Calculated properties

compound; case; method; remark; result
amorphous 1:4:1 indium-gallium-zinc oxide; "O atom (bonded to 1 In and 3 Ga; to 1 In and 2 Ga without the defect; 3.20 Å from the defect) at an O vacancy holding two H (charge +2; as one H on metal and a hydroxyl; the missing O was bonded to 2 Ga and 1 Zn; nearest metals Ga at 1.8 Å, Ga at 1.9 Å, Zn at 2.6 Å, Ga at 2.9 Å and Ga at 3.7 Å)"; HSE06 on r2SCAN geometries; "such values missed their lab check; a learned potential made the glass"; ¹⁷O C_Q 3.44 MHz
amorphous 1:3:6 indium-gallium-zinc oxide; "O atom (bonded to 1 In, 1 Ga and 2 Zn; to 1 In, 2 Ga and 1 Zn without the defect; 3.92 Å from the defect) at interstitial H (charge +1; as a hydroxyl; nearest metals Zn at 2.4 Å, Zn at 2.4 Å, Zn at 2.5 Å, In at 2.8 Å and Ga at 2.8 Å)"; r2SCAN; "such values missed their lab check; a learned potential made the glass; includes a lasting rearrangement of the glass"; "¹⁷O C_Q -2.02 MHz; EFG asymmetry parameter η 0.84"
indium zinc oxide (amorphous, 5 In per 1 Zn); "O atom (bonded to 3 In and 1 Zn; 4.00 Å from the defect) at an O vacancy (charge +2; the missing O was bonded to 3 In; nearest metals In at 2.1 Å, In at 2.1 Å, In at 2.7 Å, Zn at 3.0 Å and In at 3.8 Å)"; r2SCAN; "such values missed their lab check; a learned potential made the glass; the sign means little, as η is near 1"; "¹⁷O C_Q 0.98 MHz; EFG asymmetry parameter η 0.99"
gallium zinc oxide (amorphous, 5 Ga per 1 Zn); "O atom (bonded to 3 Ga; 2.87 Å from the defect) at an O vacancy (charge 0; the missing O was bonded to 2 Ga and 1 Zn; nearest metals Ga at 1.6 Å, Ga at 1.6 Å, Zn at 2.3 Å, Ga at 2.9 Å and Ga at 3.2 Å)"; LAK on r2SCAN geometries; "such values missed their lab check; a learned potential made the glass"; ¹⁷O C_Q 5.79 MHz
indium gallium oxide (amorphous, 1 In per 1 Ga); "O atom (bonded to 1 In and 2 Ga; 3.95 Å from the defect) at interstitial H (charge -1; as a hydroxyl; nearest metals In at 2.4 Å, Ga at 2.4 Å, Ga at 2.5 Å, Ga at 2.8 Å and Ga at 3.1 Å)"; HSE06 on r2SCAN geometries; "such values missed their lab check; a learned potential made the glass; it may ionize in a larger cell; metals trap two of the electrons, and in HSE06 such forms are almost never as stable as charge +1"; ¹⁷O C_Q -4.45 MHz
amorphous In-Ga oxide (In:Ga = 3:1); O atom (bonded to 2 In and 1 Ga at 1.82 to 2.30 Å), defect-free, quenched sample 8; r2SCAN with semicore states; "such values missed their lab check; a learned potential made the glass"; ¹⁷O C_Q 4.73 MHz
amorphous In2O3; "O atom (bonded to 4 In; 3.11 Å from the defect) at an O vacancy with one H 2.8 Å away (charge -1; as H on metal; the missing O was bonded to 4 In; the metals nearest to the vacant site are In at 1.8 Å, In at 2.1 Å, In at 2.1 Å, In at 2.6 Å and In at 3.7 Å)"; LAK on r2SCAN geometries; "such values missed their lab check; a learned potential made the glass; it may ionize in a larger cell; metals trap two of the electrons, and in HSE06 such forms are almost never as stable as charge +1"; ¹⁷O C_Q -2.24 MHz
amorphous In-Ga-Zn oxide (In:Ga:Zn = 5:1:3); "O atom (bonded to 3 In and 1 Zn; 3.38 Å from the defect) at an O vacancy (charge 0; the missing O was bonded to 2 In and 2 Zn; nearest metals Zn at 1.6 Å, Zn at 1.7 Å, In at 2.0 Å, In at 2.3 Å and Ga at 3.3 Å)"; LAK on r2SCAN geometries; "such values missed their lab check; a learned potential made the glass; the structure isn't a minimum in HSE06"; ¹⁷O C_Q 1.82 MHz
gallium zinc oxide (amorphous, 2 Ga per 1 Zn); "O atom (bonded to 1 Ga and 3 Zn; 3.38 Å from the defect) at an O vacancy (charge 0; the missing O was bonded to 2 Ga and 2 Zn; nearest metals Zn at 2.1 Å, Ga at 2.2 Å, Ga at 2.2 Å, Zn at 2.3 Å and Ga at 3.5 Å)"; r2SCAN; "such values missed their lab check; a learned potential made the glass; the sign means little, as η is near 1"; "¹⁷O C_Q 1.23 MHz; EFG asymmetry parameter η 1"
amorphous 1:1:2 indium-gallium-zinc oxide; "O atom (bonded to 2 Ga and 1 Zn; 1.65 Å from the defect) at interstitial H (charge -1; as a hydroxyl; nearest metals Ga at 2.3 Å, Zn at 2.5 Å, Ga at 2.5 Å, Ga at 2.8 Å and Zn at 3.0 Å)"; HSE06 on r2SCAN geometries; "such values missed their lab check; a learned potential made the glass; metals trap two of the electrons, and in HSE06 such forms are almost never as stable as charge +1; includes a lasting rearrangement of the glass"; ¹⁷O C_Q 4.24 MHz
Ga2O3 with an amorphous structure; "O atom (bonded to 3 Ga; 3.91 Å from the defect) at interstitial H (charge +1; as a hydroxyl; nearest metals Ga at 2.4 Å, Ga at 2.4 Å, Ga at 2.6 Å, Ga at 2.7 Å and Ga at 3.4 Å)"; LAK on r2SCAN geometries; "such values missed their lab check; a learned potential made the glass"; ¹⁷O C_Q 5.20 MHz
amorphous 3:2:1 indium-gallium-zinc oxide; "O atom (bonded to 2 In, 1 Ga and 1 Zn; 3.22 Å from the defect) at interstitial H (charge -1; as H on metal; nearest metals Zn at 1.8 Å, In at 1.8 Å, In at 2.7 Å, Zn at 3.3 Å and Zn at 3.3 Å)"; HSE06 on r2SCAN geometries; "such values missed their lab check; a learned potential made the glass; usually not the lowest form at this charge; the sign means little, as η is near 1"; ¹⁷O C_Q 2.38 MHz
gallium zinc oxide (amorphous, 1 Ga per 1 Zn); "O atom (bonded to 1 Ga and 3 Zn; 2.92 Å from the defect) at an O vacancy holding one H (charge -1; as H on metal; the missing O was bonded to 1 Ga and 3 Zn; nearest metals Ga at 1.8 Å, Zn at 2.6 Å, Zn at 2.6 Å, Zn at 2.7 Å and Ga at 2.8 Å)"; r2SCAN; "such values missed their lab check; a learned potential made the glass; metals trap two of the electrons; includes a lasting rearrangement of the glass"; "¹⁷O C_Q 3.67 MHz; EFG asymmetry parameter η 0.74"
gallium zinc oxide (amorphous, 1 Ga per 2 Zn); "O atom (bonded to 1 Ga and 3 Zn; 3.09 Å from the defect) at an O vacancy holding two H (charge +2; as one H on metal and a hydroxyl; the missing O was bonded to 4 Zn; nearest metals Zn at 1.8 Å, Zn at 1.9 Å, Zn at 2.1 Å, Zn at 2.4 Å and Zn at 3.4 Å)"; r2SCAN; "such values missed their lab check; a learned potential made the glass"; "¹⁷O C_Q 2.11 MHz; EFG asymmetry parameter η 0.41"
indium gallium oxide (amorphous, 1 In per 2 Ga); "O atom (bonded to 2 In and 1 Ga; 3.42 Å from the defect) at interstitial H (charge +1; as a hydroxyl; nearest metals Ga at 2.3 Å, In at 2.4 Å, In at 2.6 Å, Ga at 2.7 Å and In at 2.9 Å)"; HSE06 on r2SCAN geometries; "such values missed their lab check; a learned potential made the glass"; ¹⁷O C_Q 4.92 MHz
indium zinc oxide (amorphous, 1 In per 1 Zn); "O atom (bonded to 1 In and 3 Zn; 2.94 Å from the defect) at an O vacancy with one H 4.1 Å away (charge -1; as H on metal; the missing O was bonded to 2 In and 2 Zn; the metals nearest to the vacant site are Zn at 1.6 Å, In at 1.8 Å, In at 2.5 Å, In at 3.1 Å and Zn at 3.3 Å)"; HSE06 on r2SCAN geometries; "such values missed their lab check; a learned potential made the glass; metals trap two of the electrons, and in HSE06 such forms are almost never as stable as charge +1"; ¹⁷O C_Q 2.81 MHz
amorphous In-Ga-Zn oxide (In:Ga:Zn = 1:1:4); "O atom (bonded to 1 In and 3 Zn; 3.81 Å from the defect) at interstitial H (charge -1; as H on metal; nearest metals Zn at 1.9 Å, In at 1.9 Å, Zn at 2.2 Å, Zn at 2.5 Å and Zn at 3.2 Å)"; LAK on r2SCAN geometries; "such values missed their lab check; a learned potential made the glass; usually not the lowest form at this charge; includes a lasting rearrangement of the glass"; ¹⁷O C_Q -2.31 MHz
amorphous In-Zn oxide (In:Zn = 1:2); "O atom (bonded to 1 In and 2 Zn; 3.78 Å from the defect) at two interstitial H from a split H2 (charge 0; as one H on metal and a hydroxyl; the metals nearest to either H are Zn at 1.6 Å, Zn at 2.4 Å, Zn at 2.4 Å, Zn at 2.5 Å and In at 2.6 Å)"; r2SCAN; "such values missed their lab check; a learned potential made the glass"; "¹⁷O C_Q 4.58 MHz; EFG asymmetry parameter η 0.16"
amorphous 5:1:6 indium-gallium-zinc oxide; "O atom (bonded to 1 In and 2 Zn; 2.85 Å from the defect) at an O vacancy holding one H (charge +1; as H on metal; the missing O was bonded to 3 In and 1 Ga; nearest metals Ga at 1.7 Å, In at 2.4 Å, In at 2.4 Å, In at 2.8 Å and Zn at 3.5 Å)"; HSE06 on r2SCAN geometries; "such values missed their lab check; a learned potential made the glass"; ¹⁷O C_Q 4.59 MHz
amorphous 3:1:1 indium-gallium-zinc oxide; O atom (bonded to 1 In, 1 Ga and 1 Zn at 1.78 to 2.10 Å), defect-free quenched configuration #6; r2SCAN with semicore states; "such values missed their lab check; a learned potential made the glass"; ¹⁷O C_Q 4.92 MHz
amorphous 2:1:3 indium-gallium-zinc oxide; "O atom (neighbours Zn at 1.92 Å (which has 4 O), Zn at 1.93 Å (4 O), In at 2.08 Å (5 O); 2.77 Å from the defect) at an O vacancy holding one H (charge -1; as H on metal; the missing O was bonded to 3 In and 1 Zn; nearest metals In at 2.0 Å, In at 2.1 Å, Zn at 2.4 Å, Zn at 3.2 Å and Zn at 3.2 Å)"; r2SCAN; "such values missed their lab check; a learned potential made the glass; it may ionize in a larger cell; metals trap two of the electrons, and in HSE06 such forms are almost never as stable as charge +1; includes a lasting rearrangement of the glass"; "¹⁷O C_Q 3.99 MHz; EFG asymmetry parameter η 0.77"
indium gallium oxide (amorphous, 1 In per 5 Ga); "O atom (bonded to 1 In and 3 Ga; 2.82 Å from the defect) at an O vacancy (charge 0; the missing O was bonded to 3 Ga; nearest metals Ga at 1.5 Å, Ga at 2.0 Å, Ga at 2.1 Å, In at 3.5 Å and Ga at 3.7 Å)"; LAK on r2SCAN geometries; "such values missed their lab check; a learned potential made the glass"; ¹⁷O C_Q 4.08 MHz
indium zinc oxide (amorphous, 1 In per 3 Zn); "O atom (bonded to 2 In and 2 Zn; 3.16 Å from the defect) at an O vacancy (charge +2; the missing O was bonded to 3 In and 1 Zn; nearest metals In at 2.0 Å, Zn at 2.3 Å, In at 2.4 Å, In at 2.7 Å and In at 3.5 Å)"; r2SCAN; "such values missed their lab check; a learned potential made the glass; includes a lasting rearrangement of the glass"; "¹⁷O C_Q 2.58 MHz; EFG asymmetry parameter η 0.36"
InGaZnO4 with an amorphous structure; "O atom (bonded to 3 In and 1 Zn; 3.13 Å from the defect) at an O vacancy with one H 2.2 Å away (charge -1; as H on metal; the missing O was bonded to 1 In, 1 Ga and 1 Zn; the metals nearest to the vacant site are In at 1.6 Å, Ga at 1.7 Å, Zn at 2.5 Å, Zn at 2.7 Å and Ga at 3.7 Å)"; r2SCAN; "such values missed their lab check; a learned potential made the glass; metals trap two of the electrons, and in HSE06 such forms are almost never as stable as charge +1; the sign means little, as η is near 1"; "¹⁷O C_Q -2.58 MHz; EFG asymmetry parameter η 1"